Simulation summary

Compound & Symmetry & System & Theory & Remark & Result \\
\hline
gaseous Si3H8⁺ & - & doublet, cation of: trisilane & ωB97X-D3(BJ) & - & distance from central Si to ligand H 1.473 Å; Si-Si distance (center to ligand) 2.435 Å; H-Si-H angle (at the central atom) 115 degrees; smallest H-Si-Si angle (at the central atom) 112 degrees; largest H-Si-Si angle (at the central atom) 116 degrees; Si-Si-Si angle (at the central atom) 82 degrees \\
the gas-phase dissociative electron attachment e⁻ + ZnMe(OEt) → Zn(OEt)⁻ + CH3 & - & - & r2SCAN-D4//ωB97X-D3(BJ) & not checked against measurements & thermochemical onset at 0 K 1.39 eV \\
wurtzite ZnO & P63mc & Rh on Zn's site & DFT-r2SCAN & this charge state isn't settled & net atomic charge of Rh from Bader analysis, defect charge state +1 1.24 e \\
the reaction Ta(NH3)F3* → Ta(NH3)F2* + F* on N-terminated ε-TaN(10-11) & - & - & harmonic transition-state theory on r2SCAN+rVV10//rev-vdW-DF2 & the same calculation in rev-vdW-DF2 missed its lab check on barriers; the barrier may be too low, as DFT didn't follow the whole path & log₁₀ of the forward rate constant k$_{f}$ (s⁻¹) at 200 °C 10.0; log₁₀ of the forward rate constant k$_{f}$ (s⁻¹) at 300 °C 10.6; log₁₀ of the forward rate constant k$_{f}$ (s⁻¹) at 400 °C 11.1; log10 k$_{b}$ (s⁻¹ per site, unit coverages) at 300 °C 4.0 \\
the reaction CH2C* → CHC* + H* on Si/Ti-terminated C54-TiSi2(131) (axes a < b < c) & - & - & harmonic transition-state theory on optB88-vdW//rev-vdW-DF2 & the same calculation in rev-vdW-DF2 missed its lab check on barriers & log₁₀ of the forward rate constant k$_{f}$ (s⁻¹) at 200 °C 2.9; log₁₀ of the forward rate constant k$_{f}$ (s⁻¹) at 300 °C 4.8; log₁₀ of the forward rate constant k$_{f}$ (s⁻¹) at 400 °C 6.1; log10 k$_{b}$ (s⁻¹ per site, unit coverages) at 300 °C 7.9 \\
one Zn atom on free-standing monolayer 1T-HfS2 with one S vacancy in the upper face & - & - & r2SCAN+rVV10 & this method missed its lab check & binding energy at the global-minimum site with respect to the free atom, positive if bound 1.14 eV; transition-state energy relative to the isolated atom, for passage through the sheet 0.65 eV; energy at the most stable site relative to bulk Zn 0.54 eV; formation energy of the pass-through transition state, referenced to bulk Zn 2.34 eV; ΔE$_{min}$ (ref. adatom on pristine sheet) -0.96 eV; energy difference between the penetration transition state and an adatom on the pristine sheet, positive if the transition state is higher 0.83 eV \\
low-density non-crystalline InGaZnO$_{4}$ (mass density 4.75 g/cm³) & - & In atom (bonded to 5 O; 3.74 Å from the defect) at an O vacancy holding one H (charge -1; as H on metal; the missing O was bonded to 2 In and 1 Ga; nearest metals Ga at 1.9 Å, In at 2.0 Å, In at 3.1 Å, Zn at 3.1 Å and In at 3.8 Å) & HSE06 on r2SCAN geometries & such values missed their lab check, which had only other elements; a learned potential made the glass; it may ionize in a larger cell; metals trap two of the electrons, and in HSE06 such forms are almost never as stable as charge +1 & ¹¹⁵In nuclear quadrupole coupling constant (C_Q) 127 MHz \\
GaN & P63mc & wurtzite structure, under a constant hydrostatic pressure of 8 GPa, in shear on (0001) along [1-100], other stresses relaxed, stress and strain counted from the hydrostatic state & DFT-r2SCAN & not checked against measurements & ideal shear strength (first maximum of the true stress) 20.7 GPa; critical engineering shear strain at the stress peak 31.5 % \\